DFT results

compound & system & functional & remark & ¹⁷O QCC (C_Q) [MHz] \\
\hline
amorphous form of InGaZnO4 & O atom (bonded to 3 In; 2.71 Å from the defect) at an O vacancy (charge 0; the missing O was bonded to 3 In and 1 Ga; nearest metals Ga at 1.8 Å, In at 2.0 Å, In at 2.3 Å, In at 2.6 Å and Ga at 3.6 Å) & LAK on r2SCAN geometries & such values missed their lab check; a learned potential made the glass; it may ionize in a larger cell & 4.51 \\
In-Ga-Zn oxide (amorphous, 3:2:1 metal atomic ratio) & O atom (bonded to 1 In, 1 Ga and 1 Zn at 1.86 to 2.13 Å), pristine, quenched model 1 & r2SCAN with semicore states & such values missed their lab check; a learned potential made the glass & 5.06 \\
amorphous In-Zn oxide (In:Zn = 1:3) & O atom (bonded to 1 In and 3 Zn; 3.24 Å from the defect) at interstitial H (charge +1; as a hydroxyl; nearest metals Zn at 2.4 Å, Zn at 2.5 Å, Zn at 2.5 Å, Zn at 2.5 Å and In at 2.6 Å) & LAK on r2SCAN geometries & such values missed their lab check; a learned potential made the glass & -2.99 \\
In-Ga-Zn oxide (amorphous, 1:3:6 metal atomic ratio) & O atom (bonded to 2 In and 2 Zn at 1.96 to 2.27 Å), pristine, quenched model 3 & r2SCAN with semicore states & such values missed their lab check; a learned potential made the glass; the sign means little, as η is near 1 & 2.25 \\